Q: What does DFT (PBEsol) give for Ta2Cd (I4/mmm)?
A: The softest optical mode frequency at q = 0 (negative if unstable) is 144.4 cm-1.

Task: estimate the DFT (PBEsol) result for LaTlSe₂ (R-3m, no. 166).
Answer: softest optical mode frequency at q = 0 (negative if unstable) 43.79 cm-1, average ε∞ 8.148 and long-wavelength refractive index n∞ averaged over polarisation directions 2.854

Q: What does PET-OMat-S (machine-learned potential) give for Cu₁₃Co₂ (C2/m, no. 12)?
A: The softest optical mode frequency at q = 0 (negative if unstable) is 104.7 cm-1.

Task: estimate the DFT (PBEsol) result for HfCdGa₂ (P4/mmm, no. 123).
Answer: softest optical mode frequency at q = 0 (negative if unstable) 100.4 cm-1

Q: What does PET-OMat-S (machine-learned potential) give for Mo₅Ag₂ (C2/m, no. 12)?
A: The softest optical mode frequency at q = 0 (negative if unstable) is -113.8 cm-1.

Q: What does SevenNet-l3i5 (machine-learned potential) give for MoPtSi (Cmmm, no. 65) (remark: doubtful: it relaxed to a cell whose proportions differ from the given one's by over 8%)?
A: The softest optical mode frequency at q = 0 (negative if unstable) is 41.07 cm-1.

Task: estimate the PET-MAD-S 1.6 (machine-learned potential) result for Cs₅HF₄ (C2/m, no. 12).
Answer: softest optical mode frequency at q = 0 (negative if unstable) 42.02 cm-1

Q: What does PET-OMat-S (machine-learned potential) give for Eu₂BiSb₂ (Immm, no. 71)?
A: The softest optical mode frequency at q = 0 (negative if unstable) is 47.61 cm-1.

Q: What does rVV10 give for La₄PdCuZn₂ (P-6m2, no. 187)?
A: The softest optical mode frequency at q = 0 (negative if unstable) is 30.00 cm-1.

Task: estimate the MACE-MPA-0 (machine-learned potential) result for Co₃Pt₄Cu (P4/mmm, no. 123).
Answer: softest optical mode frequency at q = 0 (negative if unstable) 52.60 cm-1

Q: What does HSE12s give for TaCo3B2 (P6/mmm)?
A: The softest optical mode frequency at q = 0 (negative if unstable) is 100.1 cm-1.

Task: estimate the DFT (r2SCAN) result for NaBaCdAs (P4/nmm, no. 129).
Answer: softest optical mode frequency at q = 0 (negative if unstable) 28.27 cm-1

Q: What does MACE-MPA-0 (machine-learned potential) give for HfRuFeGe (F-43m, no. 216)?
A: The softest optical mode frequency at q = 0 (negative if unstable) is 182.4 cm-1.

Task: estimate the DFT (r2SCAN) result for Ag2PuCl6 (C2/m) (remark: doubtful).
Answer: softest optical mode frequency at q = 0 (negative if unstable) 37.17 cm-1

Q: What does hybrid DFT (HSE06) give for AuCu₂Hg (I-4m2, no. 119)?
A: The softest optical mode frequency at q = 0 (negative if unstable) is 83.72 cm-1.

Q: What does SevenNet-0 (machine-learned potential) give for Nb2Mo2CN2 (Imm2)?
A: The softest optical mode frequency at q = 0 (negative if unstable) is 71.46 cm-1.